Computed values

compound, symmetry, system, method, remark, result
(1 0 0)-oriented HfFe4Ge6 surface, I-42m, 9.1 Å thick film, DFT-PBEsol, -, largest on-site spin moment 2.203 μB
(1 0 0)-oriented Ba2PtPd surface, P2_1/m, 17.1 Å thick film, TM, -, workfunction 2.67 eV
(1 1 0)-oriented zincblende BP surface, -, 14.4 Å thick film, DFT (LDA), -, electron affinity χ 5.43 eV
La3NbBi5, P63/mcm, -, vdW-DF2, doubtful: it includes the strain energy of another functional's geometry, formation energy -0.53 eV atom⁻¹
α-TiCl3, R-3, "nanosheet, 2-layer", DFT (LDA), -, workfunction 5.37 eV
(1 1 0)-oriented ZrAgZn2 surface, Fm-3m, 11.3 Å thick film, TM, doubtful: it includes the strain energy of another functional's geometry, surface energy γ 1.75 J m⁻²
(0 0 1)-oriented Cr2Rh3Pt4 surface, C2/m, 15.3 Å thick film, DFT-r2SCAN, not the ground state; doubtful, workfunction 4.65 eV
Mn7FeAl8, I4/mmm, close dopant pair, SOGGA11, doubtful: it includes the strain energy of another functional's geometry, energy of the pair relative to the two isolated defects -0.011 eV
(11-20)-oriented Sc2TeSe surface, P-6m2, 3.9 Å thick film, PET-OMat-S (machine-learned potential), -, surface energy γ 0.41 J m⁻²
BeCdSi2As4, I-4, "Au_Cd, site fraction 1/4", DFT-r2SCAN, -, energy of substitution 0.94 eV
YBiO4, C2/c, -, vdW-DF-C09, -, m_e* 0.32 m0
B2AsP, P-4m2, "v_As^×, 32-atom supercell", HSE06+D3(BJ), "doubtful: the run may have ended in a false, metastable or unconverged electronic or spin state", calculated widest DOS gap near the Fermi level E_F 1.003 eV; net magnetic moment of the simulation cell (spin only) 0.500 μB; largest on-site spin moment 0.050 μB
SrH4O2I2, C2/m, "v_H^×, 27-atom supercell, elemental reference states", N12, doubtful: it includes the strain energy of another functional's geometry, formation energy E_f 2.72 eV
(11-20)-oriented RbK5P2 surface, P3m1, 8.5 Å thick film, DFT-r2SCAN, -, surface energy γ 0.28 J m⁻²
Sc4CN, P2/m, "v_N^×, 24-atom supercell", DFT-PBEsol, -, electronic DOS in a window of about ±0.4 eV centered on the Fermi energy 0.926 states/eV per atom
Mg3AlB8, P6/mmm, "neutral B-on-Al antisite, 48-atom cell", PBEsol+D3, -, electronic DOS in a window of about ±0.4 eV centered on the Fermi energy 0.204 states/eV per atom